- W(NtBu)2(NMe2)2 adsorbed on Si(110), with one H on each top Si atom, 0.60 intact molecules per nm²: ωB97M-V//r2SCAN+rVV10 (remark: not checked against measurements) binding energy to the surface (negative if bound) -0.78 eV
- H₂(ads) on F-precovered Mo(321) with an F areal density of 10.8 × 10^14 cm⁻², lateral cell area: 1.11 nm²: rev-vdW-DF2 (remark: this method missed its lab check on clean surfaces) ΔE_ads (negative for stable adsorption) -0.08 eV
- BuOH adsorbed on dried amorphous SiO2, with strained, exposed Si and 1.4 free OH per nm², 0.69 intact molecules per nm²: rev-vdW-DF2//r2SCAN+rVV10 (remark: the same calculation in r2SCAN+rVV10 missed its lab check; one small patch, and a learned potential made the glass; the surface is metastable, as it has a lower form) binding energy to the surface (negative if bound) -1.49 eV
- OH adsorbed on bare monoclinic HfO2(001), coverage 0.95 per nm², intact: RPBE-D3//r2SCAN+rVV10 (remark: not checked against measurements; the surface is metastable, as it has a lower form; a bond of the surface opens) binding energy to the surface (negative if bound) -2.28 eV
- SbH₃ adsorbed on the hydroxylated α-Al₂O₃ (0001) surface (15.3 bridging OH nm⁻²), 0.73 intact molecules per nm²: HSE06-D3//r2SCAN+rVV10 (remark: not checked against measurements) binding energy to the surface (negative if bound) -0.54 eV
- Ru(EtCp)2 adsorbed on Ru(0001) precovered with 7.5 O per nm², lateral cell area: 1.59 nm²: RPBE//rev-vdW-DF2 (remark: the same calculation in rev-vdW-DF2 missed its lab check on clean surfaces) ΔE_ads (negative for stable adsorption) 0.76 eV, change in adsorbate binding energy from the clean surface (positive = weakened, negative = strengthened) 0.18 eV